rSCAN predicts that stannite Cu2CdGeSe4 in I-42m (remark: doubtful: the gap is so narrow that the bands may be crossed or inverted) has a calculated smallest direct gap of 0.137 eV. In the lab, it shows a band gap of 1.2 eV (α, stannite type).

GGA-PBEsol predicts that orthorhombic Ni2AgRu4 in Imm2 (on the lattice of Ni2AgCu4) has a density of states within about 0.2 eV of the Fermi level of 0.885 states/eV per atom.